DFT results

- K4Hf5O12 (potassium hafnium oxide) (P-3m1): G₀W₀@r2SCAN, with spin-orbit coupling where it matters, averaged at 300 K, over all directions mean hole mass by G0W0 2.32 mₑ
- pyrochlore Y2Hf2O7 (Fd-3m): G₀W₀@r2SCAN, with spin-orbit coupling where it matters, averaged at 300 K, over all directions mean hole mass by G0W0 1.22 mₑ
- luzonite-type In3GaAs4 (P-43m): G₀W₀@r2SCAN, with spin-orbit coupling where it matters, averaged at 300 K, over all directions mean hole mass by G0W0 0.481 mₑ
- YBO3 (R-3c): G₀W₀@r2SCAN, with spin-orbit coupling where it matters, averaged at 300 K, over all directions mean hole mass by G0W0 2.26 mₑ
- Ag2BeSnS4 (silver beryllium tin sulfide) (I-42m): G₀W₀@r2SCAN, with spin-orbit coupling where it matters, averaged at 300 K, over all directions mean hole mass by G0W0 0.832 mₑ
- Ag2O3 (silver oxide) (Fdd2), start: r²SCAN, carriers: holes: G₀W₀@r2SCAN, with spin-orbit coupling where it matters, averaged at 300 K, over all directions mean hole mass by G0W0 4.20 mₑ
- Mg2SeS (R-3m): G₀W₀@r2SCAN, with spin-orbit coupling where it matters, averaged at 300 K, over all directions mean hole mass by G0W0 0.663 mₑ
- cubic PbHfO3: G₀W₀@r2SCAN, with spin-orbit coupling where it matters, averaged at 300 K, over all directions mean hole mass by G0W0 1.11 mₑ